Simulation summary

Q: What does GAM give for ordered Mg₀.₂₅Zn₀.₇₅Se₀.₇₅Te₀.₂₅ in Amm2 (+1.5% biaxial strain in the (001) plane)?
A: The energy relative to the unstrained cell is 2.039 meV/atom and the mean in-plane stress, positive in tension is 0.863 GPa.

Task: estimate the GGA-PBEsol result for GeSi₅ in P3m1 (-1.5% biaxial strain in the (0001) plane).
Answer: energy relative to the unstrained cell 6.210 meV/atom and mean in-plane stress, positive in tension -3.316 GPa

Task: estimate the r²SCAN result for Na2SnGeCl6 in R3 (-0.5% uniaxial strain along [1-100]).
Answer: energy relative to the unstrained cell 0.021 meV/atom and uniaxial stress, positive in tension -0.046 GPa

Q: What does r²SCAN give for ordered In₀.₈Ga₀.₂P₀.₆Sb₀.₄ in R3m (+0.8% biaxial strain in the (11-20) plane)?
A: The energy relative to the unstrained cell is 1.145 meV/atom and the mean in-plane stress, positive in tension is 0.852 GPa.

Task: estimate the r2SCAN+D3(BJ) result for trigonal selenium in P3₁21 (+1.5% uniaxial strain along [1-100]) (remark: doubtful: it relaxed to a cell whose proportions differ from the given one's by over 8%).
Answer: energy relative to the unstrained cell 0.191 meV/atom and uniaxial stress, positive in tension 0.148 GPa

Q: What does r²SCAN give for Ba₂HfS₂Se₂ in I4/mmm (-1.2% biaxial strain in the (001) plane)?
A: The energy relative to the unstrained cell is 3.876 meV/atom and the mean in-plane stress, positive in tension is -1.841 GPa.

Q: What does PET-OMat-S (machine-learned potential) give for TaCoRh in C2/m (-0.5% biaxial strain in the (001) plane)?
A: The energy relative to the unstrained cell is 0.943 meV/atom and the mean in-plane stress, positive in tension is -2.114 GPa.

Task: estimate the MEAM (force field) result for MoPt in Pmma (-0.8% biaxial strain in the (010) plane).
Answer: energy relative to the unstrained cell 3.253 meV/atom and mean in-plane stress, positive in tension -4.543 GPa

Q: What does r2SCAN+rVV10+SOC give for AcZn2VN4 in I-42m (-1% uniaxial strain along [001])?
A: The energy relative to the unstrained cell is 0.370 meV/atom and the uniaxial stress, positive in tension is -0.923 GPa.

Q: What does N12 give for Ga₄B₂As₃Sb₃ in P3m1 (+0.5% biaxial strain in the (0001) plane)?
A: The energy relative to the unstrained cell is 0.427 meV/atom and the mean in-plane stress, positive in tension is 0.670 GPa.

Q: What does EAM (force field) give for Ta₃ZrW₂ in P4/mmm (+3% uniaxial strain along [001])?
A: The energy relative to the unstrained cell is 5.403 meV/atom and the uniaxial stress, positive in tension is 3.067 GPa.

Task: estimate the GGA-PBEsol result for ordered LiAl₀.₅Ga₀.₅I₄ in C2 (+0.75% uniaxial strain along [001]).
Answer: energy relative to the unstrained cell 0.034 meV/atom and uniaxial stress, positive in tension 0.038 GPa

Q: What does Stillinger-Weber (force field) give for wurtzite CdS in P63mc (+3% biaxial strain in the (0001) plane)?
A: The energy relative to the unstrained cell is 18.35 meV/atom and the mean in-plane stress, positive in tension is 3.786 GPa.

Task: estimate the GGA-PBEsol result for CdHg3Te4 in I-42m (+6.75% shear strain between [001] and [110]).
Answer: energy relative to the unstrained cell 9.969 meV/atom and shear stress 1.384 GPa

Task: estimate the MACE-MPA-0 (machine-learned potential) result for AlSn₃Cu₂ in Fmm2 (-3.6% uniaxial strain along [010], other dimensions held).
Answer: energy relative to the unstrained cell 8.208 meV/atom and uniaxial stress, positive in tension -3.815 GPa

Q: What does MS0 give for IrPS in P213 (+3.6% uniaxial strain along [001], other dimensions held)?
A: The energy relative to the unstrained cell is 26.45 meV/atom and the uniaxial stress, positive in tension is 15.26 GPa.

Task: estimate the GGA-PBEsol result for MgS2 in Pa-3 (-2% biaxial strain in the (001) plane).
Answer: energy relative to the unstrained cell 6.874 meV/atom and mean in-plane stress, positive in tension -3.029 GPa

Task: estimate the OFR2 result for LaCu₂InO₄ in P-3m1 (-3% biaxial strain in the (0001) plane).
Answer: energy relative to the unstrained cell 13.89 meV/atom and mean in-plane stress, positive in tension -5.025 GPa

Task: estimate the MACE-MPA-0 (machine-learned potential) result for BaPtBiO₆ in P312 (-0.5% uniaxial strain along [11-20]).
Answer: energy relative to the unstrained cell 0.107 meV/atom and uniaxial stress, positive in tension -0.395 GPa

Task: estimate the r²SCAN result for ordered In₀.₂₅Al₀.₇₅As₀.₅Sb₀.₅ in R3m (+3% biaxial strain in the (0001) plane, other dimensions held).
Answer: energy relative to the unstrained cell 21.13 meV/atom and mean in-plane stress, positive in tension 3.833 GPa

Q: What does PET-OMat-S (machine-learned potential) give for ordered Hf₀.₅Zr₀.₅Mn₂ in F-43m (-0.5% uniaxial strain along [110])?
A: The energy relative to the unstrained cell is 0.104 meV/atom and the uniaxial stress, positive in tension is -0.442 GPa.

Q: What does B3LYP give for CsKPdGe₂ in P-6m2 (+1% biaxial strain in the (10-10) plane)?
A: The energy relative to the unstrained cell is 1.805 meV/atom and the mean in-plane stress, positive in tension is 0.621 GPa.

Q: What does r²SCAN give for Ag2HgGeTe4 in I-4 (+1.5% biaxial strain in the (001) plane, other dimensions held)?
A: The energy relative to the unstrained cell is 3.968 meV/atom and the mean in-plane stress, positive in tension is 1.260 GPa.

Task: estimate the OFR2 result for rutile tin dioxide in P4₂/mnm (+1.5% biaxial strain in the (100) plane).
Answer: energy relative to the unstrained cell 4.324 meV/atom and mean in-plane stress, positive in tension 3.795 GPa

Task: estimate the GGA-PBEsol result for B₃As₂Sb in Imm2 (+2.4% biaxial strain in the (010) plane, other dimensions held).
Answer: energy relative to the unstrained cell 16.74 meV/atom and mean in-plane stress, positive in tension 7.138 GPa

Task: estimate the GGA-PBEsol result for B₂NP in I-42d (+1% uniaxial strain along [100]).
Answer: energy relative to the unstrained cell 1.130 meV/atom and uniaxial stress, positive in tension 4.454 GPa

Task: estimate the vdW-DF3-opt1 result for Sr₂HfO₄ in Pbam (-1.5% biaxial strain in the (001) plane).
Answer: energy relative to the unstrained cell 5.434 meV/atom and mean in-plane stress, positive in tension -3.890 GPa

Q: What does PET-OMat-S+D3(BJ) (machine-learned potential) give for 4H-tin disulfide (+2.25% shear strain between [1-100] and [11-20])?
A: The energy relative to the unstrained cell is 1.701 meV/atom and the shear stress is 1.054 GPa.

Task: estimate the PET-OMAD-S+D3(BJ) (machine-learned potential) result for chalcopyrite magnesium silicon arsenide in I-42d (-0.8% biaxial strain in the (100) plane).
Answer: energy relative to the unstrained cell 0.662 meV/atom and mean in-plane stress, positive in tension -0.627 GPa

Q: What does r²SCAN give for zinc oxide (ZnO) (+3% shear strain between [0001] and [11-20])?
A: The energy relative to the unstrained cell is 1.299 meV/atom and the shear stress is 1.149 GPa.

Task: estimate the PBEsol+D3(BJ) result for zinc-blende ZnS in F-43m (-3% uniaxial strain along [001]).
Answer: energy relative to the unstrained cell 2.916 meV/atom and uniaxial stress, positive in tension -1.575 GPa

Q: What does PET-OMAD-S (machine-learned potential) give for ordered BeZn₀.₅Hg₀.₅S₂ in P-42m (-1% biaxial strain in the (001) plane)?
A: The energy relative to the unstrained cell is 1.101 meV/atom and the mean in-plane stress, positive in tension is -1.025 GPa.